Computed values

According to HISS, a sheet of SnGeSTe in Pm (2 layers) (remark: doubtful) has a VBM depth below vacuum of 5.30 eV.
At the SevenNet-l3i5 (machine-learned potential) level, the neutral Br vacancy (VBr) (site 3 of 3) in monoclinic K2Li3Br5 in #12 (30-atom cell, from the pure elements) shows a ΔE_f of 2.42 eV.
At the DFT-HSE06 level, cubic Fr2TlRhF6 (110) in #225 (9.8 Å film) shows a calculated energy gap of 3.47 eV.
According to DFT-r2SCAN, the neutral Y vacancy (VY) (6-fold site) in rhombohedral Y8Si3Te3Se in #166 (30-atom cell) has a mean outward relaxation of the nearest neighbours around the defect of -0.059 Å and a displacement d_max of the most displaced host atom of 0.130 Å.
At the DFT-r2SCAN level, the (110) surface of HfTiAg2 in P4mm (7.1 Å film) shows a specific surface energy of 1.76 J/m^2.
According to DFT-PBEsol, cubic TiAuCuIn in #216 has an incompressibility of 141 GPa.
At the TM level, a neutral Lu vacancy in LuH2O2Cl in P21/m (24-atom cell) shows a total spin moment per cell of 3 μB and a maximum local spin moment of 0.941 μB.
According to DFT-HSE06, a thin film exposing the (110) face of OsAl (about 11 Å thick) has a work function Φ of 4.93 eV.
According to PET-OMat-S (machine-learned potential), Bi substituting for Cd (BiCd) in wurtz-stannite Ag2CdGeS4 (1 in 4) has an energy of substitution of 1.40 eV.
According to DFT-r2SCAN, the neutral N vacancy (VN) in tetragonal LaAuN in #129 (24-atom cell) has a N(E) within ~0.4 eV of E_F of 0.270 states/eV per atom.
At the PET-OMat-S (machine-learned potential) level, Ta substituting for Zr (TaZr) in tetragonal Zr2FePd9 in #123 (1 in 4) shows an energy of substitution of 1.39 eV.
According to DFT-PBEsol, monoclinic In4AlAs3Sb2 in #8 has an E_f of -0.16 eV per atom.
According to DFT-PBEsol, orthorhombic Pb2SnS3 (100) in #71 (6.2 Å film) (remark: doubtful) has a work function Φ of 4.28 eV.
According to DFT-PBEsol, As substituting for Sb in Zr5Sb3Se in P63/mcm (1 in 12) has a N(E) within ~0.4 eV of E_F of 0.578 states/eV per atom.
According to DFT-r2SCAN, Ru2Ir2Co3 in Cm has a net magnetization of 0.90 μB per atom.
At the vdW-DF2 level, tetragonal Zr2N2O (101) in #139 (11.3 Å film) shows a calculated lowest direct band-gap energy E_dir of 2.526 eV.